{"formula": "PdSn", "sg": "Pnma", "case": "slab: large", "xc": "RPBE", "RPBE ΔE_ads(*C) [eV]": 4.14, "RPBE adsorption energy of CH₃ [eV]": 0.70, "RPBE adsorption energy difference ΔE_C − ΔE_CH₃ [eV]": 3.45}
{"formula": "trigonal HMo₅Te₈Ti(101̄1) surface", "sg": "P3₁, trigonal", "case": "slab: large", "xc": "RPBE", "RPBE ΔE_ads(*C) [eV]": 2.88, "RPBE ΔE_ads(*O) [eV]": -0.43, "carbon adsorption energy minus oxygen adsorption energy calculated with the RPBE functional [eV]": 3.30}
{"formula": "hexagonal OSr(101̄0) surface", "sg": "P6₃/mmc, hexagonal", "xc": "RPBE", "RPBE ΔE_ads(*C) [eV]": 4.34}
{"formula": "monoclinic Ag₂HgSSnTe₃(010) surface", "sg": "Cm, monoclinic", "xc": "RPBE", "remark": "relaxed again to an a axis 9% longer than its try's", "RPBE ΔE_ads(*C) [eV]": 4.50}
{"formula": "Ni45Ag14Ge16", "sg": "P-3", "case": "(0001) surface, slab: large", "xc": "RPBE", "RPBE ΔE_ads(*C) [eV]": 4.92, "RPBE adsorption energy of CH₃ [eV]": 1.22, "RPBE adsorption energy difference ΔE_C − ΔE_CH₃ [eV]": 3.70}
{"formula": "MnP-type GeNi(011) surface", "case": "slab: large", "xc": "RPBE", "RPBE ΔE_ads(*C) [eV]": 3.23, "RPBE adsorption energy of CH₃ [eV]": 0.45, "RPBE adsorption energy difference ΔE_C − ΔE_CH₃ [eV]": 2.78}
{"formula": "tetragonal Co₂Hf₂SnTe(112) surface", "sg": "P4̄m2, tetragonal", "xc": "RPBE", "RPBE ΔE_ads(*C) [eV]": 2.33}
{"formula": "orthorhombic N₆Sr₃Ti₂Zr(001) surface", "sg": "Pmmn, orthorhombic", "xc": "RPBE", "RPBE ΔE_ads(*C) [eV]": 2.89}